| Compound | Symmetry | Theory | Remark | Volume [Å³ per atom] |
|---|---|---|---|---|
| LuMoN3 | Ama2 | DFT (PBEsol) | - | 14 |
| Mn2CoGa | P4mm, tetragonal | DFT (PBEsol) | doubtful | 11 |